Relaxed structures from a DFT study of N on O's site at the threading mixed (a+c) dislocation in ZnO (P63mc)

They can include metastable forms and reference structures, such as a clean host or a free molecule. Learned potentials proposed many of the starting structures, and made any amorphous part.

The defect in the dipole's cell (NO335Zn336, charge +2, net moment 1 μB), relaxed in r2SCAN:
672
Lattice="19.4025 -19.5811 2.2742 19.1206 19.5811 -3.3933 0 0 10.4225" pbc="T T T"
O 25.092 9.311 -2.078
O 21.906 9.3 -1.953
O 17.102 12.106 -2.027
O 23.553 12.125 -1.986
O 15.597 14.992 -1.977
O 20.344 12.108 -1.936
O 18.879 14.925 -1.835
O 22.124 14.93 -1.829
Zn 28.371 7.528 -1.674
Zn 13.821 10.268 -1.676
Zn 26.73 10.266 -1.579
O 17.631 17.74 -1.613
O 20.854 17.719 -1.62
Zn 30.021 4.884 -1.477
Zn 15.467 13.055 -1.481
Zn 25.171 7.493 -1.37
Zn 17.028 10.203 -1.44
Zn 23.52 10.264 -1.374
Zn 25.18 13.066 -1.402
Zn 26.915 4.751 -1.272
Zn 18.703 7.415 -1.318
Zn 21.963 7.458 -1.268
Zn 20.284 10.229 -1.333
Zn 18.715 13.018 -1.313
Zn 21.96 13.042 -1.288
Zn 17.251 15.827 -1.192
Zn 20.527 4.667 -1.104
Zn 23.759 4.685 -1.117
Zn 20.514 15.825 -1.139
Zn 35.695 0.929 -0.989
Zn 28.887 2.091 -0.957
Zn 32.463 1.351 -0.923
Zn 25.737 1.919 -0.862
Zn 19.272 18.622 -0.904
Zn 30.657 -0.551 -0.78
Zn 19.354 1.906 -0.832
Zn 22.55 1.906 -0.823
O 11.646 1.888 -0.557
Zn 24.521 -0.891 -0.512
Zn 27.686 -0.839 -0.517
Zn 34.522 3.843 -0.545
N 32.672 4.567 -0.55
O 7.212 4.702 -0.311
Zn 26.578 -3.679 -0.172
Zn 13.006 0.564 -0.245
O 31.697 -4.416 -0.131
O 10.55 4.621 -0.149
O 9.031 7.47 -0.107
Zn 29.867 -3.584 0.027
Zn 3.629 0.919 0.008
Zn 6.834 0.936 -0.011
Zn 10.02 0.882 -0.024
O 10.701 10.307 0.039
Zn 28.381 -6.455 0.141
Zn 17.032 -3.734 0.138
O 12.312 7.378 0.147
Zn 5.58 3.73 0.221
Zn 8.831 3.711 0.283
O 13.96 4.399 0.33
O 28.316 7.502 0.295
O 13.873 10.297 0.319
Zn 7.365 6.533 0.412
O 26.678 10.286 0.389
Zn 31.616 -6.363 0.46
Zn 12.126 3.569 0.492
O 29.984 4.682 0.466
O 15.478 7.356 0.468
O 17.059 10.229 0.549
O 15.503 13.109 0.509
O 12.352 -4.706 0.639
Zn 10.598 6.459 0.582
O 25.151 7.48 0.599
O 20.286 10.244 0.647
O 23.494 10.282 0.6
O 25.123 13.113 0.572
Zn 15.582 -6.548 0.688
O 33.845 -1.755 0.701
O 26.878 4.7 0.696
O 18.728 7.404 0.668
O 21.965 7.447 0.709
O 18.717 13.057 0.67
O 21.931 13.083 0.689
O 10.744 -7.47 0.818
O 17.254 4.546 0.762
Zn 29.972 6.625 0.801
Zn 12.237 9.262 0.777
O 17.254 15.886 0.797
O 20.481 15.885 0.844
Zn 33.333 -3.72 0.869
O 20.54 4.624 0.881
O 23.755 4.651 0.859
Zn 13.831 6.316 0.917
Zn 28.343 9.382 0.869
Zn 13.804 12.175 0.95
Zn 14.02 -9.317 0.963
Zn 14.051 -3.879 1.043
O 35.644 1.039 1.008
O 32.313 1.781 1.006
O 28.912 1.938 1.015
Zn 31.606 3.701 0.972
O 25.768 1.863 1.118
Zn 15.407 9.252 1.056
O 19.222 18.687 1.074
O 7.59 -7.467 1.2
Zn 12.427 -6.561 1.229
O 9.289 -4.68 1.207
O 30.655 -0.662 1.195
O 16.165 1.712 1.161
O 19.375 1.832 1.154
O 22.579 1.853 1.159
Zn 17.082 6.466 1.241
Zn 26.794 6.601 1.174
Zn 18.662 9.293 1.242
Zn 25.129 9.359 1.164
Zn 17.073 12.092 1.193
Zn 15.572 14.928 1.232
Zn 15.583 3.619 1.337
Zn 21.912 9.329 1.281
Zn 20.335 12.102 1.294
Zn 23.564 12.135 1.252
Zn 10.817 -9.303 1.445
Zn 35.509 -0.897 1.418
Zn 28.452 3.811 1.356
Zn 20.352 6.526 1.376
Zn 23.587 6.547 1.354
Zn 18.873 14.881 1.387
Zn 22.115 14.909 1.404
O 6.191 -4.635 1.463
O 11.316 -1.941 1.5
O 14.908 -1.399 1.526
O 18.122 -1.022 1.542
O 21.352 -0.957 1.488
O 24.561 -0.951 1.47
O 27.723 -0.933 1.461
Zn 18.9 3.727 1.546
Zn 25.354 3.752 1.535
O 34.457 3.977 1.485
O 8.151 -1.819 1.64
Zn 22.157 3.742 1.592
Zn 17.65 17.651 1.609
Zn 20.845 17.677 1.608
Zn 9.244 -6.557 1.713
O 4.947 -1.832 1.733
Zn 32.452 -0.939 1.665
O 12.964 0.59 1.712
Zn 10.942 -3.829 1.756
O 23.369 -3.746 1.774
O 26.634 -3.749 1.82
Zn 27.367 0.972 1.831
Zn 30.534 1.234 1.813
Zn 34.145 2.055 1.773
O 23.342 -14.886 1.938
O 20.146 -3.753 1.85
Zn 17.818 0.904 1.91
Zn 20.983 0.947 1.893
Zn 24.176 0.947 1.877
O 10.039 0.957 1.949
O 20.116 -14.894 2.026
O 21.916 -6.541 2.021
O 25.158 -6.537 1.993
O 29.959 -3.666 2.035
O 3.641 0.963 1.99
O 6.859 0.986 1.968
O 21.899 -12.115 2.098
O 25.147 -12.101 2.061
O 23.576 -9.326 2.083
O 26.839 -9.308 2.123
O 28.428 -6.491 2.129
O 16.97 -3.882 2.099
Zn 7.813 -3.706 2.079
Zn 14.848 0.626 2.079
O 20.35 -9.336 2.201
O 18.703 -6.585 2.223
Zn 4.621 -3.719 2.218
Zn 22.958 -1.854 2.204
Zn 26.144 -1.863 2.212
Zn 29.328 -1.795 2.187
O 5.601 3.776 2.205
Zn 19.814 -18.69 2.325
O 16.977 -14.824 2.267
O 18.692 -12.084 2.277
Zn 19.764 -1.854 2.26
Zn 13.031 -1.438 2.321
Zn 9.812 -0.966 2.327
O 8.873 3.78 2.273
Zn 16.579 -1.971 2.355
Zn 6.574 -0.917 2.41
O 7.386 6.574 2.394
Zn 21.761 -15.883 2.528
O 17.124 -9.329 2.499
O 31.681 -6.341 2.462
Zn 21.773 -4.642 2.515
Zn 24.986 -4.639 2.488
Zn 3.355 -0.937 2.461
O 12.21 3.674 2.496
Zn 28.27 -4.585 2.613
O 10.641 6.5 2.569
Zn 18.585 -15.92 2.672
Zn 23.538 -13.061 2.659
O 15.467 -12.104 2.679
Zn 25.205 -10.243 2.714
Zn 23.543 -7.446 2.662
Zn 26.778 -7.423 2.701
O 15.492 -6.547 2.653
Zn 18.637 -4.682 2.698
Zn 11.724 1.742 2.663
Zn 2.043 1.85 2.716
Zn 5.262 1.881 2.682
Zn 8.479 1.874 2.692
Zn 20.329 -13.075 2.762
Zn 21.991 -10.265 2.76
Zn 28.442 -10.242 2.817
Zn 20.362 -7.463 2.787
Zn 33.209 4.836 2.807
O 29.861 6.623 2.755
O 12.28 9.274 2.772
O 28.264 9.349 2.836
O 13.92 -9.312 2.929
Zn 30.03 -7.382 2.904
O 13.851 -3.666 2.904
O 33.389 -3.572 2.877
O 31.532 3.83 2.947
Zn 7.233 4.67 2.913
O 13.887 6.319 2.92
Zn 17.178 -13.022 3.044
Zn 18.799 -10.245 2.968
O 13.859 12.183 2.951
Zn 17.175 -7.453 3.092
Zn 31.584 -4.446 3.053
Zn 10.532 4.574 3.062
O 26.729 6.529 3.147
Zn 9.007 7.458 3.113
O 15.449 9.241 3.053
O 25.09 9.318 3.134
O 12.324 -12.089 3.202
O 12.334 -6.506 3.198
Zn 15.505 -4.654 3.194
O 17.121 6.43 3.231
O 18.682 9.276 3.227
O 17.103 12.102 3.185
O 23.553 12.128 3.225
O 15.602 14.98 3.237
Zn 15.603 -10.229 3.327
O 15.652 3.545 3.344
O 28.409 3.748 3.322
O 23.558 6.488 3.329
O 21.905 9.301 3.258
Zn 10.654 10.3 3.255
O 20.345 12.107 3.275
O 10.741 -9.29 3.411
O 35.453 -0.869 3.388
O 20.356 6.482 3.357
Zn 12.246 7.36 3.356
O 18.883 14.919 3.376
O 22.124 14.93 3.383
Zn 13.992 -13.017 3.539
O 18.918 3.663 3.536
O 25.318 3.669 3.513
Zn 13.844 4.394 3.511
Zn 29.968 4.878 3.518
Zn 13.82 10.265 3.535
Zn 14.009 -7.455 3.567
O 32.447 -0.624 3.568
O 22.142 3.672 3.574
Zn 28.339 7.561 3.576
Zn 26.723 10.279 3.636
O 17.635 17.726 3.594
O 20.854 17.718 3.59
O 9.163 -6.503 3.68
O 10.801 -3.702 3.719
Zn 15.417 7.342 3.681
Zn 15.467 13.046 3.735
Zn 12.42 -10.205 3.808
O 27.344 0.899 3.812
O 30.537 1.229 3.764
O 34.193 2.088 3.759
Zn 25.159 7.499 3.837
Zn 17.028 10.2 3.773
Zn 23.516 10.268 3.838
Zn 25.177 13.071 3.811
Zn 12.511 -4.664 3.886
Zn 33.866 -1.907 3.906
O 17.785 0.837 3.886
O 20.954 0.873 3.872
O 24.141 0.868 3.857
Zn 18.7 7.414 3.893
Zn 21.958 7.461 3.945
Zn 20.282 10.229 3.879
Zn 18.716 13.014 3.9
Zn 21.959 13.043 3.924
O 14.771 0.575 4.038
Zn 17.214 4.6 3.972
Zn 26.869 4.768 3.977
Zn 17.255 15.816 4.021
Zn 10.842 -7.437 4.063
O 7.725 -3.632 4.051
Zn 20.519 4.668 4.11
Zn 23.737 4.691 4.103
Zn 20.514 15.824 4.073
O 4.562 -3.657 4.195
O 19.723 -1.923 4.237
O 22.924 -1.92 4.184
O 26.127 -1.926 4.192
O 29.299 -1.91 4.187
Zn 35.72 0.889 4.22
Zn 32.507 1.262 4.174
O 19.8 -18.63 4.312
O 16.589 -2.091 4.33
O 12.953 -1.316 4.282
O 9.723 -0.878 4.313
Zn 25.727 1.917 4.347
Zn 28.851 2.078 4.257
Zn 19.269 18.616 4.31
Zn 7.633 -7.451 4.445
O 3.295 -0.873 4.439
O 6.5 -0.844 4.39
Zn 16.147 1.85 4.37
Zn 19.353 1.906 4.379
Zn 22.546 1.906 4.389
O 21.761 -15.839 4.506
Zn 9.324 -4.709 4.454
O 21.719 -4.685 4.489
O 24.966 -4.674 4.471
Zn 30.667 -0.627 4.469
O 18.555 -15.845 4.641
O 23.536 -13.026 4.636
O 23.52 -7.453 4.638
O 28.286 -4.622 4.61
O 20.304 -13.038 4.735
O 21.962 -10.249 4.733
O 25.207 -10.224 4.694
O 26.792 -7.426 4.687
Zn 6.19 -4.652 4.703
O 18.547 -4.736 4.663
Zn 11.24 -2.068 4.742
Zn 21.327 -0.886 4.715
Zn 24.518 -0.892 4.701
Zn 27.679 -0.85 4.695
O 1.995 1.906 4.696
O 5.217 1.936 4.662
O 8.442 1.941 4.672
O 11.648 1.888 4.655
O 28.472 -10.22 4.805
O 20.299 -7.475 4.755
Zn 14.884 -1.303 4.759
Zn 18.107 -0.906 4.764
Zn 34.749 3.705 4.767
O 33.164 4.917 4.834
O 18.74 -10.235 4.935
O 30.085 -7.374 4.904
Zn 8.118 -1.87 4.871
O 7.219 4.703 4.899
O 17.119 -12.973 5.001
Zn 23.339 -3.687 5.001
Zn 26.575 -3.688 5.04
Zn 4.926 -1.868 4.964
Zn 13.007 0.562 4.968
Zn 18.231 -17.739 5.089
O 17.085 -7.472 5.056
O 31.693 -4.429 5.079
Zn 20.148 -3.667 5.082
Zn 31.7 3.622 5.069
O 10.553 4.621 5.062
O 9.035 7.471 5.105
Zn 23.39 -14.919 5.169
Zn 25.135 -6.496 5.224
O 15.35 -4.749 5.15
Zn 29.857 -3.616 5.244
Zn 3.635 0.915 5.22
Zn 6.838 0.933 5.2
Zn 10.022 0.879 5.187
Zn 20.202 -14.926 5.259
Zn 21.946 -12.118 5.336
Zn 25.157 -12.106 5.293
O 15.528 -10.204 5.287
Zn 23.587 -9.302 5.318
Zn 21.923 -6.487 5.257
Zn 17.036 -3.732 5.347
O 10.703 10.311 5.251
Zn 17.073 -14.872 5.445
Zn 20.399 -9.304 5.445
Zn 26.817 -9.296 5.351
Zn 28.376 -6.469 5.356
Zn 5.591 3.728 5.432
O 12.314 7.38 5.359
O 13.927 -12.958 5.499
Zn 18.793 -12.091 5.542
O 13.903 -7.487 5.531
Zn 18.752 -6.511 5.465
Zn 8.835 3.71 5.494
O 13.962 4.4 5.542
O 28.355 7.487 5.536
O 13.874 10.301 5.53
O 30.148 4.672 5.551
Zn 7.37 6.533 5.624
O 26.686 10.279 5.604
Zn 17.217 -9.295 5.733
Zn 31.615 -6.373 5.672
Zn 12.128 3.568 5.704
O 15.48 7.358 5.68
O 15.499 13.121 5.724
O 12.332 -10.22 5.771
O 12.347 -4.709 5.848
Zn 10.601 6.459 5.793
O 25.166 7.474 5.806
O 17.06 10.233 5.761
O 23.498 10.279 5.812
O 25.124 13.111 5.785
Zn 15.646 -12.04 5.88
Zn 15.589 -6.55 5.899
O 33.837 -1.773 5.889
O 26.955 4.697 5.938
O 18.732 7.405 5.88
O 21.973 7.445 5.922
O 20.288 10.245 5.859
O 18.716 13.061 5.883
O 21.931 13.082 5.901
O 10.745 -7.471 6.028
O 17.259 4.549 5.974
Zn 30.037 6.592 5.979
Zn 12.239 9.264 5.989
O 17.25 15.896 6.009
Zn 33.334 -3.738 6.068
O 32.294 2.003 6.078
O 20.552 4.626 6.095
O 23.783 4.651 6.078
Zn 13.833 6.317 6.129
Zn 28.357 9.38 6.082
O 20.48 15.885 6.056
Zn 14.025 -9.309 6.182
Zn 14.049 -3.894 6.247
O 35.628 0.991 6.213
O 28.922 1.968 6.223
Zn 13.805 12.178 6.163
O 25.776 1.862 6.325
Zn 15.408 9.254 6.268
O 19.221 18.688 6.287
Zn 12.437 -12.028 6.431
O 7.587 -7.458 6.41
Zn 12.425 -6.563 6.439
O 9.29 -4.68 6.417
O 30.701 -0.635 6.434
O 16.166 1.716 6.372
O 19.378 1.835 6.365
O 22.585 1.856 6.37
Zn 26.811 6.603 6.389
Zn 25.133 9.354 6.375
Zn 17.07 12.098 6.405
Zn 15.562 14.946 6.442
Zn 15.586 3.622 6.548
Zn 28.612 3.877 6.536
Zn 17.085 6.468 6.453
Zn 18.662 9.295 6.454
Zn 21.914 9.329 6.493
Zn 20.334 12.104 6.506
Zn 23.564 12.133 6.464
Zn 10.82 -9.306 6.65
Zn 35.503 -0.937 6.633
Zn 20.358 6.528 6.588
Zn 23.599 6.548 6.568
Zn 18.869 14.887 6.6
Zn 22.113 14.909 6.615
O 6.19 -4.631 6.675
O 11.318 -1.941 6.712
O 14.915 -1.385 6.74
O 21.357 -0.951 6.699
O 24.565 -0.946 6.682
O 27.733 -0.911 6.671
Zn 25.401 3.757 6.736
O 34.712 3.776 6.733
O 18.127 -1.016 6.753
Zn 18.907 3.731 6.757
Zn 22.175 3.747 6.803
Zn 17.643 17.663 6.825
Zn 20.844 17.678 6.82
Zn 9.245 -6.557 6.923
O 4.947 -1.831 6.945
O 8.152 -1.818 6.851
Zn 32.457 -1.057 6.947
O 12.964 0.591 6.924
Zn 30.604 1.306 6.929
Zn 10.941 -3.829 6.969
O 23.373 -3.742 6.985
O 26.64 -3.738 7.032
Zn 27.394 1.003 7.041
Zn 34.093 1.943 7.003
O 18.188 -17.674 7.068
O 23.358 -14.885 7.146
O 20.155 -3.743 7.06
Zn 17.82 0.91 7.12
Zn 20.988 0.953 7.104
Zn 24.186 0.954 7.088
O 20.16 -14.884 7.229
O 21.923 -6.535 7.232
O 25.163 -6.531 7.205
O 29.963 -3.65 7.247
O 3.639 0.961 7.202
O 6.859 0.986 7.18
O 10.039 0.957 7.159
Zn 33.221 4.819 7.181
O 21.913 -12.11 7.308
O 25.154 -12.099 7.273
O 23.584 -9.321 7.295
O 26.843 -9.304 7.335
O 28.432 -6.483 7.343
O 16.977 -3.871 7.309
Zn 7.814 -3.705 7.29
Zn 14.848 0.631 7.291
O 17.036 -14.812 7.415
O 20.363 -9.327 7.413
O 18.721 -6.563 7.43
Zn 4.621 -3.718 7.43
Zn 22.963 -1.849 7.415
Zn 26.155 -1.849 7.419
Zn 29.336 -1.774 7.387
O 5.608 3.775 7.416
Zn 19.826 -18.697 7.546
O 18.719 -12.078 7.506
Zn 19.77 -1.845 7.47
Zn 13.037 -1.443 7.53
Zn 9.814 -0.966 7.538
O 8.876 3.78 7.484
Zn 16.583 -1.962 7.564
Zn 6.575 -0.917 7.622
O 7.388 6.576 7.606
Zn 21.785 -15.887 7.738
O 17.159 -9.279 7.698
O 31.683 -6.334 7.674
Zn 21.778 -4.637 7.726
Zn 24.992 -4.632 7.698
Zn 3.354 -0.938 7.673
O 12.212 3.675 7.708
O 15.577 -11.975 7.838
Zn 28.274 -4.575 7.825
O 10.642 6.501 7.78
Zn 18.63 -15.902 7.854
Zn 23.547 -13.061 7.87
Zn 25.21 -10.241 7.926
Zn 23.548 -7.442 7.873
Zn 26.781 -7.419 7.913
O 15.501 -6.527 7.865
Zn 18.645 -4.665 7.91
Zn 11.723 1.742 7.874
Zn 2.039 1.846 7.926
Zn 5.261 1.88 7.893
Zn 8.479 1.874 7.903
Zn 20.349 -13.073 7.98
Zn 21.999 -10.262 7.971
Zn 28.445 -10.24 8.029
Zn 20.368 -7.456 7.998
O 29.891 6.533 7.953
O 12.28 9.277 7.984
O 28.273 9.331 8.049
O 13.935 -9.286 8.15
Zn 30.032 -7.379 8.117
O 13.85 -3.654 8.105
O 33.38 -3.537 8.084
Zn 7.237 4.671 8.126
O 13.888 6.32 8.132
Zn 17.185 -13.029 8.24
Zn 18.807 -10.234 8.173
O 13.858 12.187 8.163
Zn 17.192 -7.415 8.305
Zn 31.587 -4.439 8.267
Zn 10.534 4.575 8.274
Zn 9.008 7.461 8.324
O 15.449 9.243 8.264
O 12.307 -11.998 8.394
O 12.333 -6.491 8.409
Zn 15.509 -4.633 8.404
O 17.123 6.431 8.442
O 26.736 6.523 8.357
O 18.683 9.277 8.438
O 28.513 3.776 8.509
O 23.565 6.486 8.542
Zn 10.655 10.305 8.466
Zn 15.649 -10.146 8.558
O 10.729 -9.26 8.617
O 35.451 -0.851 8.606
O 15.654 3.546 8.555
O 20.359 6.482 8.568
Zn 12.247 7.362 8.567
Zn 14.052 -12.747 8.693
O 18.922 3.664 8.747
O 25.346 3.667 8.713
Zn 13.845 4.395 8.722
O 31.979 4.393 8.7
Zn 14.014 -7.425 8.777
O 32.454 -0.582 8.807
O 22.154 3.673 8.785
O 9.156 -6.493 8.891
O 10.8 -3.698 8.932
O 30.585 1.335 8.893
Zn 15.419 7.343 8.892
Zn 12.413 -10.145 9.036
O 27.369 0.922 9.027
O 34.148 2.088 8.977
Zn 12.516 -4.649 9.101
O 17.786 0.836 9.097
O 20.957 0.874 9.083
O 24.149 0.872 9.07
Zn 33.868 -1.875 9.151
Zn 17.217 4.6 9.182
Zn 10.839 -7.414 9.276
O 7.721 -3.627 9.262
O 14.771 0.577 9.251
O 4.561 -3.657 9.407
O 19.723 -1.924 9.449
O 22.926 -1.918 9.395
O 26.135 -1.914 9.401
O 29.314 -1.871 9.381
O 19.796 -18.638 9.529
O 16.587 -2.092 9.542
O 12.952 -1.315 9.493
O 9.721 -0.875 9.524
O 6.497 -0.842 9.602
Zn 16.149 1.851 9.582
O 21.782 -15.846 9.717
Zn 7.634 -7.454 9.656
Zn 9.321 -4.702 9.666
O 21.718 -4.684 9.701
O 24.969 -4.668 9.682
O 3.293 -0.871 9.651
O 18.603 -15.858 9.831
O 23.538 -13.025 9.848
O 28.296 -4.603 9.822
O 21.961 -10.248 9.945
O 25.208 -10.22 9.906
O 23.52 -7.45 9.85
O 26.796 -7.418 9.899
Zn 6.189 -4.652 9.915
O 18.543 -4.738 9.877
Zn 21.327 -0.886 9.926
O 1.99 1.908 9.906
O 5.213 1.938 9.873
O 8.439 1.942 9.883
O 20.308 -13.044 9.955
O 28.473 -10.217 10.017
O 20.296 -7.475 9.967
Zn 11.238 -2.062 9.954
Zn 14.884 -1.301 9.968
Zn 18.106 -0.907 9.975
O 18.735 -10.234 10.143
O 30.087 -7.368 10.115
Zn 8.116 -1.867 10.083
O 17.106 -13 10.213
Zn 23.338 -3.686 10.212
Zn 4.925 -1.867 10.175
Zn 18.21 -17.742 10.281
O 17.079 -7.477 10.272
Zn 20.146 -3.668 10.295
Zn 23.402 -14.918 10.384
Zn 25.136 -6.491 10.435
O 15.342 -4.747 10.36
Zn 20.232 -14.935 10.477
Zn 21.95 -12.116 10.549
Zn 25.16 -12.103 10.504
O 15.536 -10.224 10.522
Zn 23.587 -9.299 10.529
Zn 21.922 -6.487 10.468
Zn 26.819 -9.29 10.561
Zn 17.199 -14.871 10.739
O 13.928 -12.89 10.68
Zn 18.786 -12.091 10.733
Zn 20.396 -9.306 10.655
O 13.898 -7.493 10.74
Zn 18.749 -6.514 10.68
O 12.321 -10.234 10.999
Zn 17.22 -9.296 10.957
Zn 15.655 -12.059 11.138
Zn 12.435 -12.048 11.654
O 18.177 -17.67 12.262
